Calculated properties

With PBE0-D3(BJ), we obtain for the gas-phase reaction Mo(OEt)4 → Mo(OEt)3 + OEt a Mo-O internuclear distance to the outgoing ligand in the undissociated reactant of 1.939 Å, a total Mayer-Wiberg bond order to the leaving ligand of 0.84, an inverse compliance constant of the breaking bond of 318 N/m, a Bader charge of the leaving ligand in the reactant of -0.57 e and a De to unrelaxed fragments of 340 kJ/mol.

Calculations on the gas-phase reaction MoCl5(OH) → MoCl5 + OH with PBE0-D3(BJ) yield a Mo-O internuclear distance to the outgoing ligand in the undissociated reactant of 1.834 Å, a total Mayer-Wiberg bond order to the leaving ligand of 1.10, an inverse compliance constant of the breaking bond of 357 N/m, a Bader charge of the leaving ligand in the reactant of -0.36 e and a De to unrelaxed fragments of 309 kJ/mol.

With PBE0-D3(BJ), we obtain for the gas-phase reaction MoO2Cl2(thf) → MoO2Cl2 + THF (thf: tetrahydrofuran) a Mo-O internuclear distance to the outgoing ligand in the undissociated reactant of 2.408 Å, a total Mayer-Wiberg bond order to the leaving ligand of 0.16, an inverse compliance constant of the breaking bond of 42 N/m, a Bader charge of the leaving ligand in the reactant of 0.05 e and a De to unrelaxed fragments of 84 kJ/mol.

Calculations on the gas-phase reaction MoCl5(OMe2) → MoCl5 + Me2O with PBE0-D3(BJ) yield a Mo-O internuclear distance to the outgoing ligand in the undissociated reactant of 2.273 Å, a total Mayer-Wiberg bond order to the leaving ligand of 0.25, an inverse compliance constant of the breaking bond of 56 N/m, a Bader charge of the leaving ligand in the reactant of 0.08 e and a De to unrelaxed fragments of 115 kJ/mol.